* non-crystalline In–Ga–Zn oxide with [In]:[Ga]:[Zn] = 4:1:1, O atom (bonded to 2 In and 1 Ga; 2.70 Å from the defect) at interstitial H (charge +1; as a hydroxyl; nearest metals Ga at 2.4 Å, In at 2.7 Å, In at 2.7 Å, Ga at 2.9 Å and Ga at 3.1 Å): HSE06 on r2SCAN geometries (remark: such values missed their lab check; a learned potential made the glass) ¹⁷O C_Q 5.10 MHz
* monoclinic InGaZnO4 [P2/m], nitrogen on the oxygen site paired with aluminum on the zinc site (N_{O}–Al_{Zn}), Ga and Zn ordered in rows, charge +1, spin 1/2, on the O site with 2 Ga and 2 Zn at a mean 2.03 Å, about Cs symmetry, nucleus: Al with 4 O at 1.79 to 2.22 Å and 1 N at 1.91 Å, part of the defect, 1.91 Å from the atom with the most spin: HSE06 (remark: the isotropic part lacks core polarization) a_iso(²⁷Al) -33.0 MHz, ²⁷Al dipolar hyperfine coupling b (A∥ = a_iso + 2b) 0.89 MHz
* an isolated pair of neutral Br and Sb atoms, lowest electronic state found, spin-unrestricted: scalar-relativistic r2SCAN ⟨S²⟩ at 1.3 Å 2.01, ⟨S²⟩ at 1.4 Å 2.01, ⟨S²⟩ at 1.5 Å 2.01, ⟨S²⟩ at 1.6 Å 2.01, ⟨S²⟩ at 1.8 Å 2.01, ⟨S²⟩ at 2 Å 2.01
* 3-atom tantalum nucleus on the clean InP(110) surface, lowest-energy configuration found, surface reaction allowed: r2SCAN+rVV10 (remark: may include a change of the surface itself; an atom lies within the surface; it reacts with the surface, and a lower structure may well be missing) d_min(Ta-Ta) in the cluster 3.03 Å, shortest distance to a surface P atom 2.32 Å, net Bader charge of the cluster 4.06 e, net spin magnetisation of the cluster by Hirshfeld partitioning 0.4 Bohr magnetons, cluster/support interaction energy with the isolated cluster kept at its adsorbed geometry (positive for attraction) 18.14 eV
* Ge:P (Fd-3m, [P] = 2.0×10²⁰ cm⁻³, 0.463% of Ge sites), regularly spaced neutral dopants, constrained to the pristine r2SCAN cell, no SO coupling, CBM assigned to the L point: LAK on r2SCAN geometries (remark: the same calculation in HSE06 missed its lab check) computed Eg(doped) − Eg(undoped), taken between host-like band edges -0.019 eV
* zincblende AlP [F-43m], silicon interstitial (Si_{i}), charge state +2, free-carrier scattering neglected: PBEsol (partly with r2SCAN force constants) + T-matrix and Boltzmann transport (remark: the same calculation in r2SCAN missed its lab check on dopants that give free carriers; the defect's scattering is probably a little low) defect concentration at which κ_latt(300 K) is 10% below its defect-free value 2.8e+18 per cm³, defect concentration at which κ_latt(300 K) is 50% below its defect-free value 6.2e+19 per cm³
* 3C-SiC, arsenic interstitial (As_{i}): DD-RSH-CAM (remark: a lower state may be missing; the guest may have taken a host atom's site; this method missed its lab check) highest stable defect charge state 5 e, lowest stable charge state 0.00 e
* isolated slab with 6 metal-atom layers built from bulk ferroelectric Pca21 ZrO2 in the (100) orientation, bulk P ∥ c, 2×1 cell, adsorbate-free: r2SCAN+rVV10 (remark: not checked against measurements) CN_eff (cation layer 1 from the surface, two-face average) 4.8, CN_eff (cation layer 2 from the surface, two-face average) 6.0, CN_eff (cation layer 3 from the surface, two-face average) 6.4
* Σ29 (520)[001] symmetric tilt grain boundary in fcc Au: r²SCAN shortest Au–Au interatomic distance 2.70 Å
* gaseous SeH(iPr)⁺, doublet, cation of: hydrido(isopropyl)selenium: ωB97X-D3(BJ) Se partial atomic charge (Hirshfeld) 0.57 e, partial charge (Hirshfeld) of the lone H on central Se 0.12 e, Hirshfeld charge on the isopropyl group 0.31 e, spin population (Hirshfeld) of the selenium atom 0.89, integrated spin density on the monoatomic H ligand of the central Se (Hirshfeld partitioning) 0.02, Hirshfeld spin population on the isopropyl ligand 0.10
* α-PbO2-type TiO2 with 1 Ca for Ti and 2 Ta for Ti in 8 formula units, lowest arrangement found, stress-free: r2SCAN+rVV10 (remark: this method missed its lab check; functionals give different forms of the α-PbO2-type cell; these methods wrongly put other TiO2 phases below rutile; the α-PbO2-type cell's phonons weren't tested) energy relative to rutile -56.2 meV per formula unit
* an isolated pair of neutral Pd and Tl atoms, lowest electronic state found, classical scattering by the repulsive part of the potential, by centre-of-mass energy: scalar-relativistic LDA (remark: not checked against measurements) σm at 100 eV 5.65 Å², σm at 300 eV 3.71 Å², σm at 1000 eV 2.14 Å², σm at 3000 eV 1.21 Å²
* an isolated pair of neutral Mg and Al atoms, lowest electronic state found, relative to the separate atoms: scalar-relativistic MP2 (remark: not checked against measurements) energy relative to the separated atoms at R = 0.8 Å 100.3 eV, energy relative to the separated atoms at R = 0.9 Å 63.86 eV, energy relative to the separated atoms at R = 1 Å 42.82 eV, energy relative to the separated atoms at R = 1.1 Å 30.12 eV, energy relative to the separated atoms at R = 1.2 Å 22.01 eV, energy relative to the separated atoms at R = 1.3 Å 16.49 eV
* wurtzite-type AlN with strontium substituted on 12.5% and tin on 12.5% of the cation sites, zero pressure, one Al36Sr6Sn6N48 SQS: HSE06 ε⊥^S (static, E ⊥ c) 9.41, static dielectric constant parallel to c at constant strain, ε∥^S 10.55
* gas-phase reaction Rh(OAc)3 + H2 → RhH(OAc)2 + AcOH: PBE0-D3(BJ) (remark: not checked against measurements; oxidative addition wasn't searched) enthalpy of activation at 298 K (one step, relative to separated reactants) 68.9 kJ/mol, ΔS_act at 298 K, 1 bar (one step, reactants at infinite separation) -103 J/(mol K)
* amorphous HfO2 surface with 6.7 OH groups per nm² on which MoF6 has dissociated into adsorbed MoF5 and F (one O atom moves from the surface to Mo as the product relaxes), reaction MoOF5* + H2 → MoHF5(OH)*, cell footprint 1.19 nm², gas pressure set to 10 Pa: transition-state theory on rev-vdW-DF2//r2SCAN+rVV10 (remark: not checked against measurements; one patch of a glass that a learned potential made; the precursor's own reaction is doubtful; the product can fall back, so it assumes a further step that takes 1 s; with estimated vibrations) log₁₀ of the net reaction rate per surface site (s⁻¹) at 150 °C, side reactions ignored -23.8, log₁₀ of the net reaction rate per surface site (s⁻¹) at 250 °C, side reactions ignored -21.2, log₁₀ of the net reaction rate per surface site (s⁻¹) at 350 °C, side reactions ignored -19.4, log₁₀ of the net reaction rate per surface site (s⁻¹) at 450 °C, side reactions ignored -18.1
* amorphous SiO2 with 4.1 OH per nm², reaction [C4H9O3P]H* + HfCp(NMe2)3 → [C4H9O3P]Hf(C5H5)(NMe2)2* + HNMe2 (HfCp(NMe2)3 = (cyclopentadienyl)tris(dimethylamido)hafnium) at a full inhibitor layer of butylphosphonic acid (bound by BuPO3H2 + OH* → PC4H10O3* + H2O; 3.4 per nm²), 1.45 nm² cell: ωB97M-V//r2SCAN+rVV10 (remark: not checked against measurements; one patch of a glass that a learned potential made; the slab has a lower form; the top may be a constrained point on the way into the layer) ETS relative to the separated reactants -0.67 eV
* alpha-Si3N4, lanthanum on the silicon site (La_{Si}), at the 6c position, 4 × N at ⟨d⟩ = 1.74 Å: r²SCAN (remark: the spin is unsure) number of unpaired electrons per defect of charge +2 1, number of unpaired electrons per defect of charge +1 0.0, number of unpaired electrons per defect of charge 0 1, number of unpaired electrons per defect of charge -1 0.0
* reaction Rh(acac)(CO)2(g) + 2 Al(CH3)2Cl(g) → RhAl(s) + Al(CH3)Cl2(g) + CH3CCC(CH3)O(g) + C2H2(g) + 3 CO(g) + 4 H2(g), acac: acetylacetonate: optB88-vdW//rev-vdW-DF2 (remark: this method missed its lab check, putting depositions too far uphill) electronic energy of reaction 6.53 eV, reaction Gibbs energy at 200 °C with all gaseous species at partial pressures of 1 bar 1.18 eV, reaction Gibbs energy at 300 °C with all gaseous species at partial pressures of 1 bar 0.26 eV, reaction Gibbs energy at 400 °C with all gaseous species at partial pressures of 1 bar -0.65 eV
* fluorine-passivated β-Ga2O3(010) with 11.6 fluorine atoms per nm², ligand transfer F* + Hhfac → hfac* + HF, which hands hfac to a top Ga atom (originally bonded to 3 F and 2 O), cell area 1.37 nm²: rev-vdW-DF2//r2SCAN+rVV10 (remark: r2SCAN+rVV10 missed its lab check on barriers; a lower path may exist; the surface is metastable, as it has a lower form) reaction barrier with respect to the adsorbed reactant 0.74 eV, transition state energy with respect to the separated reactants -0.37 eV, reverse barrier height referenced to the adsorbed products 0.62 eV, overall barrier including desorption (largest rise from any state to a later one) 0.84 eV
* sapphire (Al2O3), chlorine on the oxygen site paired with chlorine on the oxygen site (Cl_{O}–Cl_{O}), charge 0, atom: Al with 4 O at 1.78 to 1.93 Å and 2 Cl at 2.28 to 2.30 Å, 2.3 Å from the defect: r2SCAN ΔSCF (remark: such values missed their lab check, which had only other elements; less sure, as charge may have moved towards the hole) ΔEB(Al 2p) relative to the perfect crystal 0.18 eV, final-state contribution to the Al 2p core-level shift relative to the perfect crystal -0.16 eV
* non-crystalline HfO2 layer over a non-crystalline InGaZnO4 underlayer, O atom (bonded to 1 Ga at 1.86 Å and 2 Hf at 2.02 to 2.13 Å; 0.7 Å into the amorphous HfO2 from the interface) in a stack: HSE06 (remark: one small model of the interface) IAO atomic charge of oxygen in the electronic ground state -0.77 e
* gas-phase protolytic ligand exchange between ScCl3 and CH3CH(CH3)OH forming Sc(CH3CH(CH3)O)Cl2 and HCl: PBE0-D3(BJ)//ωB97X-D3(BJ) (remark: the same calculation in ωB97M-V missed its lab check on transition metals' reaction enthalpies) molar reaction enthalpy ΔrH at T = 298 K 10.3 kJ/mol
* unsupported ultrathin film of rutile-phase SnO2 (P42/mnm) consisting of 6 cation planes parallel to (101), surface peroxide formed by adding 1 O to each face of the 27 Å² cell: r2SCAN+rVV10 (remark: not checked against measurements) CN_eff (cation layer 1 from the surface, two-face average) 5.1, CN_eff (cation layer 2 from the surface, two-face average) 6.0, CN_eff (cation layer 3 from the surface, two-face average) 6.0